Calculated properties

[r²SCAN] rhombohedral PtCo2Ir (R-3m), (11-20) face, 13.2 Å film: workfunction = 4.70 eV
[r²SCAN-L] AlTi2C MAX phase (P6_3/mmc), Sb at the Al position, 1 in 8: density of states within about 0.4 eV of the Fermi energy = 0.388 states/eV per atom
[N12] Ta3V3Rh2 (R32), neutral Rh vacancy, 32-atom cell, from the pure elements (remark: doubtful: it includes the strain energy of another functional's geometry): formation energy = 4.85 eV
[PBEsol] tetragonal WVSi4 (P4/mmm): density of states within about 0.4 eV of the Fermi energy = 0.309 states/eV per atom
[PBEsol] tetragonal GaNbO4 (gallium orthoniobate) (I-4), Hf at the Nb position, 1 in 4: net spin magnetisation per cell = 1 μ_B, largest local magnetic moment (spin contribution) = 0.165 μ_B
[PBEsol] orthorhombic GaMg2SbN4 (Pmc2_1): VRH shear modulus G = 64.11 GPa, Young's modulus (Voigt–Reuss–Hill average) = 165.8 GPa, Voigt-Reuss-Hill Poisson ratio ν_VRH = 0.293, polycrystalline longitudinal elastic wave velocity v_l = 6.796 km/s, polycrystalline transverse sound velocity = 3.678 km/s, Debye temperature Θ_D from the average sound velocity = 520.1 K
[r²SCAN+SOC] hexagonal Al2Ag3Sr (P6/mmm), In at the Ag position, 1 in 18: density of states within about 0.4 eV of the Fermi energy = 0.409 states/eV per atom
[r²SCAN+D4] monoclinic Bi5SbTe4S5 (Cm) (remark: doubtful: it includes the strain energy of another functional's geometry): ΔH_f = -0.33 eV atom⁻¹
[r²SCAN] tetragonal CoFe5 (P4/mmm), neutral antisite Fe on the Co sublattice, 24-atom cell: density of states within about 0.4 eV of the Fermi energy = 0.569 states/eV per atom, spin polarization ratio near the Fermi energy = -33.17 %, net spin magnetisation per cell = 59.54 μ_B, largest local magnetic moment (spin contribution) = 2.794 μ_B
[LDA (VWN)] L12 FeNi3: net magnetization = 1.16 μ_B/atom [experiment: saturation moment per atom = 1.2 μB (Cu3Au type, ordered, approximate)]
[PBEsol] Ce2AuP2O (C2/m), (110) surface, 3.9 Å film: workfunction = 3.16 eV
[r²SCAN] Hf3NbMo2N6 (R3), Ta substituting for Nb, 1 in 4: density of states within about 0.4 eV of the Fermi energy = 0.267 states/eV per atom
[HSE06] monoclinic CoSBr (C2/m), nanosheet, 2 layers: theoretical bandgap energy = 2.24 eV
[PBEsol] tetragonal InTl4Br5 (I4/m), (100) face, 10.3 Å film: valence band maximum below the vacuum level = 5.12 eV
[HSE06] Pd2Au2Ag3 (C2/m), (110) surface, 7.3 Å film (remark: doubtful: it includes the strain energy of another functional's geometry): surface energy γ = 1.22 J/m^2
[PET-OMat-S (machine-learned potential)] orthorhombic ordered PbSe0.5Te0.5 (Pmmn): ΔH_f = -0.48 eV atom⁻¹